We ran RPBE ΔSCF on r2SCAN+rVV10 geometries on a surface Ru atom (bonded to H and 9 Ru, and to B of the adsorbate; level with the adsorbate-free surface's top heavy atom; one of 3 alike) beside intact adsorbed BH3 on clean (0001) surface of ruthenium (θ = 0.99 nm⁻²) (remark: its lab check passed, but had no case like this) and found that its core-level Ru 3d5/2 binding energy (from the Fermi level, calibrated to one measured line) is 279.79 eV and its core-level Ru 3d5/2 binding-energy shift (relative to the substrate's own line) is -0.20 eV.

We ran harmonic transition-state theory on optB88-vdW//rev-vdW-DF2 on the reaction TiCpCl3* + SiH3* → TiCpCl2* + SiH3Cl* on Si-terminated TiSi(210) (axes b < c < a) (remark: the same calculation in rev-vdW-DF2 missed its lab check on barriers) and found that its log10 of the forward rate constant in s⁻¹ (200 °C, per site at unit coverages) is 9.6, its log10 of the forward rate constant in s⁻¹ (300 °C, per site at unit coverages) is 10.1, its log10 of the forward rate constant in s⁻¹ (400 °C, per site at unit coverages) is 10.4 and its log10 of the backward rate constant in s⁻¹ (300 °C, per site at unit coverages) is 8.7.

We ran harmonic transition-state theory on rev-vdW-DF2 on NH* dissociation into H* and N* on Mo(110) with 7.1 preadsorbed NH per nm² (lateral cell area: 1.12 nm²) (remark: this method missed its lab check on clean surfaces' barriers; the layer rearranges into a higher form than its reference, and a lower one may exist; the layer has a lower arrangement that the search missed; the search may have missed a lower arrangement of the layer) and found that its log10 of the forward rate constant in s⁻¹ (200 °C) is 2.0, its log10 of the forward rate constant in s⁻¹ (300 °C) is 4.0 and its log10 of the forward rate constant in s⁻¹ (400 °C) is 5.4.

When MoO2Cl2 adsorbed on a full inhibitor layer of aniline (bound by aniline + OH* → C6H6N* + H2O; 4.5 per nm²), less one molecule per cell, on amorphous Al2O3 with 7.2 OH per nm² (1.11 nm² cell) is calculated with transition-state theory on optB88-vdW//r2SCAN+rVV10 (remark: not checked against measurements; one patch of a glass that a learned potential made; the slab has a lower form; with estimated vibrations), the log10 of the rate constant of molecular desorption in s⁻¹ (250 °C) is 11.7.